Computed values

compound, case, method, remark, core-level Xe 3d5/2 binding-energy shift (relative to Xe bonded to 2 F in gaseous XeF2) [eV]
hydroxylated monoclinic HfO2(001) surface (7.6 bridging OH/nm²), "Xe atom (no bond to the surface) of reacted XeF2 (split into Xe (with no bond to the surface) and 2 × F (on Hf)), coverage 0.95 per nm²", HSE06 ΔSCF on r2SCAN+rVV10 geometries, not checked against measurements; other products may be lower, -4.51